Simulation summary

| crystal | case | functional | remark | result |
|---|---|---|---|---|
| (0001)-oriented wurtzite ZnO with a hydroxyl-terminated surface carrying 5.6 bridged OH groups/nm² | reaction BuSH → SBu* + H* (by S-H scission; BuSH = butanethiol), 1.08 nm² supercell | HSE06-D3(BJ)//r2SCAN+rVV10 | not checked against measurements; other bonds change too; the polar slab has an unscreened field | ΔE_rxn (separated reactants → adsorbed products) -2.19 eV |
| bare Ta(110) surface | ordered monolayer of the carboxylic acid C13H26O2 (R-COOH → RCOO* + ½ H2, R = dodecyl), 3.72 molecules/nm², 2 per cell | BEEF-vdW on rev-vdW-DF2 geometries | not checked against measurements | work function of the bare surface 5.01 eV |